{"compound": "(010) Al1 As2 K2 Na1 surface", "space_group": "Ibam", "method": "the study of adsorption in HSE06 (starting from r2SCAN+rVV10's structures)", "hybrid-DFT (HSE06) adsorption energy for *C [eV]": 5.50}